{"formula": "alpha-Al2O3", "sg": "R-3c", "case": "Cu on Al's site, charge +1, spin 1/2, about C1 symmetry, nucleus: O with 3 Al at 1.88 to 1.98 Å and 1 Cu at 1.99 Å, 1.99 Å from the atom with the most spin", "xc": "DD-PBE0 on HSE06 geometries", "a_iso(¹⁷O) [MHz]": -45.5, "anisotropic ¹⁷O hyperfine coupling constant b (A∥ = a + 2b) [MHz]": -31.4, "¹⁷O quadrupole coupling constant [MHz]": -4.40, "local spin population from Voronoi analysis [electrons]": 0.176}